Simulation summary

Formula  Space group  Theory  Result
BaCaZnF₆  Imma, No. 74  r2SCAN  magnitude of the Ca quadrupole coupling constant 1.86 MHz; frequency of the uppermost Ca NQR line 0.395 MHz; principal component of the electric field gradient at the zinc site 5.14 ×10²¹ V/m²; Zn-site field-gradient asymmetry parameter 0.10; magnitude of the Zn quadrupole coupling constant 15.2 MHz; frequency of the uppermost Zn NQR line 4.54 MHz
Y₂CdGe₂  P4/mbm, No. 127  r2SCAN  magnitude of the Ge quadrupole coupling constant 53.9 MHz; frequency of the uppermost Ge NQR line 8.87 MHz
CrPd14Cu  P4/mmm  r2SCAN  magnitude of the Cu quadrupole coupling constant 4.45 MHz; frequency of the uppermost Cu NQR line 2.22 MHz
SrGdCuSe₃  Pnma, No. 62  r2SCAN+rVV10  magnitude of the Gd quadrupole coupling constant 40.5 MHz; frequency of the uppermost Gd NQR line 21.0 MHz; principal component of the electric field gradient at the copper site -1.00 ×10²¹ V/m²; Cu-site field-gradient asymmetry parameter 0.64; magnitude of the Cu quadrupole coupling constant 5.30 MHz; frequency of the uppermost Cu NQR line 2.82 MHz
Ni3InSnS2  R-3m  r2SCAN  magnitude of the S quadrupole coupling constant 4.25 MHz; frequency of the uppermost S NQR line 2.13 MHz
CaCuZn₃  Cmcm, No. 63  r2SCAN  magnitude of the Cu quadrupole coupling constant 17.4 MHz; frequency of the uppermost Cu NQR line 8.89 MHz
CrV₂S₄  C2/m, No. 12  r2SCAN  magnitude of the V quadrupole coupling constant 4.25 MHz; frequency of the uppermost V NQR line 0.874 MHz
VInSn₄  P4/mcc, No. 124  r2SCAN  magnitude of the In quadrupole coupling constant 55.0 MHz; frequency of the uppermost In NQR line 9.17 MHz; principal component of the electric field gradient at the tin site -18.0 ×10²¹ V/m²; Sn-site field-gradient asymmetry parameter 0.71
SbBO₃  Cc, No. 9  r2SCAN+rVV10  magnitude of the B quadrupole coupling constant 2.58 MHz; frequency of the uppermost B NQR line 1.29 MHz
C₁₉H₁₀AuClF₄NPS  P1̄, No. 2  r2SCAN+rVV10  magnitude of the Cl quadrupole coupling constant 30.6 MHz; frequency of the uppermost Cl NQR line 15.3 MHz
TiNi6Ge  P4/mmm  r2SCAN  magnitude of the Ge quadrupole coupling constant 6.82 MHz; frequency of the uppermost Ge NQR line 1.14 MHz
AcNiRuO₆  P312, No. 149  r2SCAN+U  magnitude of the O quadrupole coupling constant 4.90 MHz; frequency of the uppermost O NQR line 1.32 MHz
K₂NaTlCl₆  P2₁/c, No. 14  r2SCAN+rVV10  magnitude of the Na quadrupole coupling constant 0.419 MHz; frequency of the uppermost Na NQR line 0.224 MHz; principal component of the electric field gradient at the thallium site 2.43 ×10²¹ V/m²; Tl-site field-gradient asymmetry parameter 0.82
NiCr(PO₄)₂  P2₁/m, No. 11  r2SCAN+U  magnitude of the Cr quadrupole coupling constant 21.7 MHz; frequency of the uppermost Cr NQR line 11.7 MHz
LaMn₄Al₈  I4/mmm, No. 139  r2SCAN  magnitude of the Mn quadrupole coupling constant 26.2 MHz; frequency of the uppermost Mn NQR line 7.37 MHz
LaCoRhSi₂  I4̄m2, No. 119  r2SCAN  magnitude of the Co quadrupole coupling constant 14.1 MHz; frequency of the uppermost Co NQR line 3.02 MHz; principal component of the electric field gradient at the rhodium site -1.75 ×10²¹ V/m²; Rh-site field-gradient asymmetry parameter 0.07; principal component of the electric field gradient at the silicon site 2.90 ×10²¹ V/m²; Si-site field-gradient asymmetry parameter 0.39
Cs2NaVH6  P-3m1  r2SCAN  magnitude of the Na quadrupole coupling constant 5.56 MHz; frequency of the uppermost Na NQR line 2.78 MHz; principal component of the electric field gradient at the vanadium site -8.99 ×10²¹ V/m²; V-site field-gradient asymmetry parameter 0.15; magnitude of the V quadrupole coupling constant 11.3 MHz; frequency of the uppermost V NQR line 2.42 MHz
CaMgIrGe₂  I4̄m2, No. 119  r2SCAN  magnitude of the Mg quadrupole coupling constant 3.26 MHz; frequency of the uppermost Mg NQR line 0.979 MHz; principal component of the electric field gradient at the germanium site 4.93 ×10²¹ V/m²; Ge-site field-gradient asymmetry parameter 0.83; magnitude of the Ge quadrupole coupling constant 23.4 MHz; frequency of the uppermost Ge NQR line 3.67 MHz
BaNbRhAs₂  I4̄m2, No. 119  r2SCAN  magnitude of the As quadrupole coupling constant 68.1 MHz; frequency of the uppermost As NQR line 35.7 MHz
La₂Ag₄InAl₃  P4̄m2, No. 115  r2SCAN  magnitude of the In quadrupole coupling constant 119 MHz; frequency of the uppermost In NQR line 19.8 MHz
Ba₂SrIn₂  P3̄m1, No. 164  r2SCAN  magnitude of the Sr quadrupole coupling constant 46.2 MHz; frequency of the uppermost Sr NQR line 7.70 MHz; In-site field-gradient asymmetry parameter 0.00
NaSrPS₄  P2₁/m, No. 11  r2SCAN+rVV10  magnitude of the Sr quadrupole coupling constant 24.7 MHz; frequency of the uppermost Sr NQR line 4.02 MHz; principal component of the electric field gradient at the phosphorus site 0.53 ×10²¹ V/m²; P-site field-gradient asymmetry parameter 0.55
LaTiSb₂  P4/nmm, No. 129  r2SCAN+rVV10  magnitude of the Ti quadrupole coupling constant 0.422 MHz; frequency of the uppermost Ti NQR line 0.090 MHz
Y₂Te₂S  Ibam, No. 72  r2SCAN+rVV10  magnitude of the S quadrupole coupling constant 5.75 MHz; frequency of the uppermost S NQR line 2.97 MHz